Simulation summary

Q: What does B3LYP-D4/C-PCM give for the first intermediate in the aqueous cleavage of the Ti-O bond of Ti(OSiH3)2(OH)-OSiH3 (a cluster model of a silicate of Ti) by H2O2 (keeping its O-O bond) (3 further explicit waters, etchant at 1 mol/L, a path on which the metal first binds the new group; at this point: with the bond whole and a new group other than water on the metal)?
A: The Ti-O bond distance (bond to the leaving group) is 1.824 angstrom.

Q: What does DD-RSH-CAM give for interstitial W in cubic Sc2O3 (Ia-3) (remark: a lower state may be missing; spin-orbit coupling matters here, and is left out; less sure for a partly filled d or f shell; the host's gap may be too wide; this method missed its lab check)?
A: The transition level (5+/4+) above Ev is 2.62 eV, the transition level (5+/4+) below Ec is 4.65 eV, the transition level (4+/3+) above Ev is 2.98 eV, the transition level (4+/3+) below Ec is 4.29 eV, the donor level (+/0) above Ev is 5.36 eV and the donor level (+/0) below Ec is 1.92 eV.

Task: estimate the transition-state theory on HSE06-D3(BJ)//r2SCAN+rVV10 result for the etch step (*N)2GeF2 + HF(g) + H2O(g) → (*N)GeF3···*NH + H2O(g) (HF adding across the Ge-N back bond, with H2O as the proton's relay; once the site has reacted with 1 HF; Ge in place of the reacting Si atom; the site also has a dative bond to *NH2) on β-Si3N4(0001) with NH2 and NH coverages of 6.0 and 6.0 nm⁻² (1.50 nm² surface cell) (remark: r2SCAN+rVV10 missed its lab check on barriers; a higher saddle may lie on the way).
Answer: log base 10 of the per-second reaction rate constant of the adsorbed species at 25 °C -5.5, log base 10 of the per-second reaction rate constant of the adsorbed species at 250 °C 2.2 and log base 10 of the per-second reaction rate constant of the adsorbed species at 600 °C 6.4

Q: What does rev-vdW-DF2//r2SCAN+rVV10 give for the etch step (*O)3Si(OH) + HF(g) + HF(g) → (*O)2SiF(OH) + *OH + HF(g) (HF breaking the Si-O back bond, with a second HF as the proton's relay) on α-quartz SiO2(10-10) with a vicinal silanol density of 7.6 nm⁻² (1.31 nm² surface cell) (remark: r2SCAN+rVV10 missed its lab check on barriers)?
A: The activation energy from the adsorbed state is 1.81 eV, the transition state energy ETS referenced to the free reactants is 0.71 eV and the reverse energy barrier ΔE‡ relative to an intermediate is 0.23 eV.

Q: What does ωB97M-V/SMD//B3LYP-D4 give for aqueous-phase scission of the vanadium–oxygen bond in VO(OH)2-OVO(OH)2 (a molecular model for V2O5) by H3PO4 (3 additional explicit water molecules, 1 M etchant, pathway in which the metal first binds the incoming group) (remark: this method missed its lab check; includes the metal's uptake of water; the metal may hold too few waters; forms with a further bridge, which can be much lower, were left out)?
A: The ΔG(IM2) relative to isolated reactants (bond unbroken, new metal-bound group other than H₂O, T = 25 °C) is 31.4 kJ/mol.

Q: What does RPBE//rev-vdW-DF2 give for Al(C2H5)2(CH3O)* on Al-terminated D0₂₃ (tI16) ZrAl3(110) (remark: the same calculation in rev-vdW-DF2 missed its lab check; some starts fell apart, so it may be short-lived)?
A: The adsorbate binding energy (negative = attractive) is -0.85 eV and the formation energy relative to Al(s), CH4(g), H2O(g) and H2(g) is 3.02 eV.

Task: estimate the r2SCAN ΔSCF on r2SCAN+rVV10 geometries result for a C atom (bonded to 3 H and N; one of 10 alike) of intact adsorbed Ta(NMe2)5 on silicon (100) surface in the 2×1 reconstruction with one fluorine atom bonded to each dimer atom (surface concentration Γ = 0.85 nm⁻²) (remark: not checked against measurements; at best metastable, as a reacted form is lower).
Answer: C 1s core-level shift vs. C bonded to 3 H and N in gas-phase Ta(NMe2)5 0.33 eV, initial-state part of the C 1s shift (relative to C bonded to 3 H and N in gaseous Ta(NMe2)5) 1.85 eV and final-state (screening) part of the C 1s shift (relative to C bonded to 3 H and N in gaseous Ta(NMe2)5) -1.52 eV

Q: What does PBEsol on r2SCAN geometries give for interstitial Bi in amorphous TaC (optimized from starting points in the largest free-volume pockets, avg. over sites) (remark: the same calculation in r2SCAN missed its lab check; a learned potential made the glass; the glass settled further at some sites; single hops understate the barrier to diffusion)?
A: The minimum migration energy for one hop is 2.99 eV and the E_sol at the saddle point of the easiest hop, referenced to bulk Bi is 4.76 eV.

Q: What does harmonic transition-state theory on rev-vdW-DF2 give for the reaction Rh(MeCp)(chd)* → Rh(chd)* + (MeCp)* on Rh(111) precovered with 7.6 CO per nm² (1.57 nm² cell, chd: 1,3-cyclohexadiene) (remark: this method missed its lab check on clean surfaces' barriers; any barrier to entering the layer is left out; the saddle is mainly another motion than the bond's breaking; may be too fast, as any rise to the separated fragments isn't counted)?
A: The log10 of the reactive sticking probability at 300 °C, assuming no blocking by the layer is 0.0.

Task: estimate the r2SCAN+rVV10 result for the etch step *GaBr2 + HBr(g) → *GaBr2-Br + H (on 1 O) (HBr splitting its H-Br bond; once the site has reacted with 2 HBr) on adsorbate-free β-Ga2O3(010) (1.37 nm² surface cell) (remark: the surface is metastable, as it has a lower form).
Answer: zero-point contribution to the adsorption energy of the reactant 0.04 eV

Q: What does transition-state theory on PBEsol with r2SCAN+rVV10's prefactor give for a single Cr adatom on the Al(110) surface (remark: the same calculation in r2SCAN+rVV10 missed its lab check on barriers; the adatom is metastable, as it's lower once it enters or rearranges the surface)?
A: The hopping rate per path in the second easiest direction at 25 °C is 1.7e-12 s⁻¹, the hopping rate per path in the second easiest direction at 100 °C is 1.4e-07 s⁻¹, the hopping rate per path in the second easiest direction at 250 °C is 0.057 s⁻¹ and the hopping rate per path in the second easiest direction at 400 °C is 74 s⁻¹.

Task: estimate the r²SCAN result for a suspended (0001)-oriented film, 1.12 nm in thickness, of hexagonal Re (P6_3/mmc) (5 atomic layers thick, [11-20] transport at 300 K, states projected onto atom-centered spheres).
Answer: fraction of the ballistic conductance carried by layer 1 from the top 23.8 %, fraction of the ballistic conductance carried by layer 2 from the top 14.9 % and fraction of the ballistic conductance carried by layer 3 from the top 22.5 %